Computed values

When Pb2Hg2SeTe3 (space group Cm) (+1.2% uniaxial strain along [010]) is calculated with PBE, the longest Hg–neighbour distance in the first coordination sphere is 2.928 angstrom and the average transverse strain is -0.377 %.
When InGaAl2N4 (space group Cm) (+4.5% uniaxial strain along [001]) is calculated with PBE+D4, the energy relative to the unstrained structure is 18.94 meV/atom and the uniaxial stress σ (positive in tension) is 11.23 GPa.
We ran optB88-vdW on SnSi3 (space group P-4m2) (+3.6% shear strain between [100] and [001]) and found that its energy relative to the unstrained structure is 5.620 meV/atom and its shear stress σ_s is 2.083 GPa.
We ran PBEsol on Mg5Zn3SSe7 (space group R3m) and found that its mean atomic volume is 24.2 A^3/atom.